Simulation summary

formula & system & functional & remark & lowest segregation energy, referenced to a substitutional site in bulk Mo (negative values favour segregation) [eV] \\
\hline
zirconium at the Σ13 (510)[001] symmetric tilt boundary of body-centered cubic Mo & one solute atom per 0.76 nm² & r2SCAN & this method missed its lab check & -1.27 \\